Computed values

formula, space group, case, functional, remark, result
ScAl, Pm-3m, Al on Sc's site, RPBE + dilute-defect thermodynamics, not checked against measurements, effective (Arrhenius) formation energy at 300 °C (stoichiometric crystal) 1.04 eV; effective (Arrhenius) formation energy at 300 °C (0.2 at.% excess Al) 0.00 eV; effective (Arrhenius) formation energy at 300 °C (0.2 at.% excess Sc) 1.73 eV
gas-phase Ni⁻ loss from Ni(PF₃)⁻ with PF₃ as the neutral fragment, -, -, ωB97M-V//ωB97X-D3(BJ), "not checked against measurements; unsure, as CCSD(T) disagrees; the double hybrid and the other functionals disagree", dissociation energy at 0 K 0.74 eV
CH₂CHCH* dissociation to CHCHCH* + H* on the TiN(100) surface exposing both N and Ti, -, -, rev-vdW-DF2, -, C-H distance in the transition state (breaking bond) 1.51 Å; magnitude of the transition state's imaginary frequency (rigid slab) 1162 cm-1; net Bader charge on the adsorbate in the transition state -0.24 e; zero-point correction to the forward barrier -0.07 eV
clean molybdenum (110) surface, -, "reaction [C4H7O]* + Hf(NMe2)4 → NMe2* + [C4H7O]Hf(NMe2)3* (Hf(NMe2)4 = tetrakis(dimethylamido)hafnium) at a full inhibitor layer of butanal (bound by butanal → C4H7O* + ½ H2; 5.9 per nm²), 1.54 nm² slab cell, gas phase at 10 Pa", transition-state theory on rev-vdW-DF2//r2SCAN+rVV10, "not checked against measurements; from a constrained structure, not a true saddle; the final products' energy is unknown; with estimated vibrations", "log10 of the net rate per site in s⁻¹, ignoring competing reactions (150 °C) -71.1; log10 of the net rate per site in s⁻¹, ignoring competing reactions (250 °C) -58.7; log10 of the net rate per site in s⁻¹, ignoring competing reactions (350 °C) -50.3"
amorphous In-Ga-Zn oxide (In:Ga:Zn = 1:1:2), -, "Ga atom (bonded to 4 O; 1.94 Å from the defect) at an O vacancy (charge +2; the missing O was bonded to 2 Ga and 1 Zn; nearest metals Ga at 1.7 Å, Zn at 1.9 Å, Ga at 1.9 Å, Zn at 3.3 Å and In at 3.3 Å)", r2SCAN, "not checked against measurements; a learned potential made the glass; the structure isn't a minimum in HSE06; includes a lasting rearrangement of the glass; without the cell's charged background, about 0.2 eV higher per unit of positive charge; with the core hole its sign may differ", initial-state Ga 1s binding-energy shift (relative to its element's mean in the defect-free film) 0.07 eV; initial-state Ga 1s binding-energy shift (relative to the same atom without the defect) 0.35 eV
H⁻ + CF₃CF⁺ ion-pair channel of gas-phase CF₃CHF under electron impact, -, "parent molecule: 1,2,2,2-tetrafluoroethyl radical", B2GP-PLYP-D3(BJ)//ωB97X-D3(BJ), not checked against measurements, thermochemical threshold energy at 0 K 13.98 eV
gaseous LaH2(NH2)⁺, -, "doublet, rearranged, cation of: amidodihydridolanthanum", ωB97X-D3(BJ), -, shortest La-H distance 2.055 Å; La-N distance 2.593 Å
one vanadium atom on an unsupported 1T-phase SnS₂ monolayer with one sulfur vacancy on the upper side, -, -, HSE06+rVV10 on r2SCAN+rVV10 geometries, not checked against measurements; assumes that the spin changes freely, barrier to pass through the sheet from its deepest site 2.61 eV
bare α-Al2O3(0001), -, "ordered monolayer of the phosphonic acid C12H11O3P (R-PO(OH)2 → RPO3H* + H*, R = biphenyl-4-yl, H* on a surface anion)", BEEF-vdW on rev-vdW-DF2 geometries, "this kind of calculation missed its lab check; at one density or more, protons moved, so the layer isn't quite the equation's product; at one density or more, includes a rearrangement of the surface", "packing density with the lowest energy per molecule (out of 2.56, 3.41 and 5.11) 2.56 molecules/nm²"
gaseous AlCl(OEt)⁻, -, "singlet, anion of: chloro(ethoxo)aluminium", ωB97X-D3(BJ), -, Al-Cl distance 2.338 Å; Al-O distance 1.766 Å; Cl-Al-O angle 99 degrees
a single Co adatom on monolayer WSe2, -, -, PBEsol, the same calculation in r2SCAN+rVV10 missed its lab check on metal adatoms, adsorption energy from the free atom (negative if bound) -2.703 eV
gas-phase reaction Mo(CH2CHCH2)Cp(CO)2 → Mo(CH2CHCH2)(CO)2 + Cp, -, -, a collision-limit estimate on PBE0-D3(BJ) with Lindemann falloff, not checked against measurements; a ground state's spin is unsure, "log10 of an upper bound on the rate constant in s⁻¹ (300 °C, in 100 Pa of N2) -20.9"
amorphous ternary oxide containing indium and gallium in a mole ratio of 1 to 1, -, "Ga atom (bonded to 4 O at 1.84 to 1.93 Å), pristine, quenched model 1", HSE06 on r2SCAN geometries, such values missed their lab check; a learned potential made the glass, quadrupole coupling C_Q of ⁷¹Ga -20.7 MHz
a 4-atom Ta cluster on α-cristobalite SiO2(101) with 4.9 single silanols per nm², -, unreacted with the surface, rev-vdW-DF2, the same calculation in r2SCAN+rVV10 missed its lab check; may include a change of the surface itself; rests on an intact structure that is metastable against reacting with the surface, energy of the heaped or upright form less the flat-lying form -0.88 eV
YAu2Si2, I4/mmm, "(101) top surface, current along [010], single crystal with fully diffuse surfaces", r2SCAN + a Boltzmann size-effect model, not checked against measurements; its bulk resistivity comes from a calculation that missed its lab check, square-wire resistivity at 295 K (5 nm wide) 53.6 μΩ cm; square-wire resistivity at 295 K (10 nm wide) 35.7 μΩ cm; square-wire resistivity at 295 K (20 nm wide) 26.7 μΩ cm
SiO₂/Si₃N₄ stack (structure 2), -, N atom (bonded to 1 N at 1.55 Å and 2 Si at 1.69 to 1.78 Å; 0.0 Å from the defect's centre; 5.3 Å into the amorphous Si3N4 from the interface) at an N dangling bond (backed by two Si) (charge +1; 5.3 Å into the amorphous Si3N4 from the interface) in a stack, r2SCAN ΔSCF on HSE06 geometries, atoms' shifts narrowly missed their lab check; one small model of the interface, core-level N 1s binding-energy shift (relative to the same atom without the defect) 1.96 eV
m-HfO₂, -, "Co in an interstitial position, charge +1, spin 1, about Ci symmetry, nucleus: Hf with 7 O at 2.03 to 2.27 Å, 4.7 Å from the atom with the most spin, mean of 2 alike", HSE06, -, net spin on the atom (in its Voronoi cell) 0.002 electrons; net d spin on the atom (in its PAW sphere) 0.001 electrons
alpha-BeO, -, "F-for-O substitution adjacent to H in an interstitial position, charge 0, atom: F with 2 Be at 1.55 to 1.56 Å, part of the defect", r2SCAN, -, Bader charge of F (ground state) -0.93 e
"loss of one H atom from adsorbed C₂H₅ to the Ir(111) surface, leaving CH₃CH* and H*", -, -, rev-vdW-DF2, this method missed its lab check, activation barrier from the adsorbed reactant 0.33 eV
gaseous Pd(CO)2, -, name: dicarbonylpalladium, ωB97X-D3(BJ), -, Hirshfeld charge on the Pd atom 0.17 e; Hirshfeld charge on each carbonyl ligand -0.09 e
amorphous In-Ga-Zn oxide (In:Ga:Zn = 4:1:1), -, "O atom (bonded to 2 In and 2 Zn; 3.15 Å from the defect) at an O vacancy (charge +2; the missing O was bonded to 3 In and 1 Zn; nearest metals In at 2.4 Å, In at 2.4 Å, In at 2.5 Å, Zn at 2.5 Å and Zn at 3.2 Å)", LAK on r2SCAN geometries, "such values missed their lab check; a learned potential made the glass; the sign means little, as η is near 1", quadrupole coupling C_Q of ¹⁷O 2.84 MHz
4H-SiC, P63mc, "vacancy of C, 4H polytype, charge 0, on the C site with 4 Si at 1.89 Å, atom: Si with 3 C at 1.87 to 2.01 Å, 1.8 Å from the defect", r2SCAN, the vacancy's electrons may be shared out unevenly, Bader charge of Si (ground state) 1.95 e; change in the Bader charge of Si (from the perfect crystal) -0.78 e
the gas-phase ion-pair formation e⁻ + Ti(SiMe3)Cl3 → TiCl3⁻ + SiMe3⁺ + e⁻, -, -, r2SCAN-D4//ωB97X-D3(BJ), not checked against measurements, thermochemical threshold energy at 0 K 6.34 eV
aqueous-phase [WO(C₆H₄O₂)(OH)₂(H₂O)], -, "octahedral, singlet, ligand bound by 2 phenolic O; ligand, in any protonation state: catecholate", B3LYP-D4/C-PCM with 12 explicit outer waters, -, mean bond length from W to the ligand's phenolic O 2.022 Å; mean bond length from W to oxo 1.727 Å; mean bond length from W to hydroxide 1.870 Å; mean bond length from W to water 2.311 Å; number of hydrogen bonds donated to the outer waters 4; number of hydrogen bonds accepted from the outer waters 4